{"formula": "Na-Y co-doped wurtzite ZnO with 16.7% Na and 16.7% Y on the cation sites", "case": "σ = 0, monodomain, single SQS configuration, Zn₃₂Na₈Y₈O₄₈", "xc": "HSE06", "remark": "the same calculation in r2SCAN+rVV10 missed its lab check; uncertain, as one strain is very soft; functionals disagree widely", "piezoelectric modulus d33 [pm/V]": 42.6}
{"formula": "polar orthorhombic HfO₂ (No. 29) with La on 6.25% of cation sites, filling adjacent cation planes perpendicular to the b axis one after another, and compensating vacancies on 1.56% of O sites", "case": "zero stress, Hf₃₀La₂O₆₃ supercell, single domain, axis 1 ∥ long axis, axis 3 ∥ P (fluorite reference)", "xc": "LDA", "remark": "not checked against measurements", "piezoelectric modulus d33 [pm/V]": -3.8, "piezoelectric modulus d31 [pm/V]": -2.2, "piezoelectric modulus d32 [pm/V]": -1.5, "piezoelectric modulus d15 [pm/V]": -3.0, "piezoelectric modulus d24 [pm/V]": 7.4, "effective piezoelectric coefficient d33,f of a clamped film along c [pm/V]": -5.08}